Crystal; Symmetry; System; Functional; Remark; E_form [eV]
monoclinic Cu₄In₃GaO₈ (copper indium gallium oxide); P2/m, monoclinic; neutral V_O (site 2 of 4), 32-atom cell, from the pure elements; LDA; doubtful: it includes the strain energy of another functional's geometry; 4.16
Mg₂Al₂S₂Se₃; -; neutral Al_Mg in a sheet, 36-atom cell, from the pure elements; LDA; doubtful: it includes the strain energy of another functional's geometry; 1.71
orthorhombic Pb₅Sn₃S₈ (lead tin sulfide); Pmm2, orthorhombic; neutral Sn_Pb (site 1 of 4), 32-atom cell, from the pure elements; HSE06; doubtful: it includes the strain energy of another functional's geometry; 0.38
trigonal Ag-Cu-In compound Ag₄CuIn₃; P3m1, trigonal; neutral V_Cu, 32-atom cell, from the pure elements; PBEsol; doubtful: the cells may differ in a second way, such as a distortion that only some of them made, so their differences needn't come from the stated change; 0.25
trigonal Al₃B₃P₄As₂; P3m1, trigonal; neutral V_B (next to 4 P), 48-atom cell, from the pure elements; r2SCAN; doubtful; 2.28
rhombohedral ZrTi₃C₃N; R3m, rhombohedral; neutral V_Ti (site 3 of 3), 32-atom cell, from the pure elements; revTPSS; doubtful: it includes the strain energy of another functional's geometry; 7.20
tetragonal IrO₂ (iridium oxide); P4₂/mnm, tetragonal; neutral V_O, 24-atom cell, Ir-rich; LAK; doubtful: it includes the strain energy of another functional's geometry; 1.91
hexagonal Zr₄SnC₂Sb; P6̄m2, hexagonal; neutral V_Zr (site 1 of 2), 32-atom cell, from the pure elements; r2SCAN; doubtful; 3.91